Simulation summary

beta-Si3N4 [P63/m], interstitial C, charge +4, atom: N with 1 C at 1.38 Å and 3 Si at 1.91 to 1.95 Å, 1.4 Å from the defect by HSE06 ΔSCF on r2SCAN geometries (remark: such values missed their lab check) => N 1s core-level shift relative to the same site in the perfect crystal 4.89 eV, N 1s BE shift referenced to the mean over N sites in the pristine host 4.59 eV
amorphous SiO2 with 4.1 OH groups/nm², N atom (in C12H31MoN4; bonded to 2 C and Mo) of reacted Mo(NtBu)2(NMe2)2 (turned into C12H31MoN4 (with H from the slab, on O)), θ = 0.34 nm⁻² by HSE06 ΔSCF on r2SCAN+rVV10 geometries (remark: not checked against measurements; one small patch, and a learned potential made the glass; the surface is metastable, as it has a lower form; other products may be lower) => core-level N 1s binding-energy shift (relative to N bonded to 2 C and Mo in gaseous Mo(NtBu)2(NMe2)2) -0.10 eV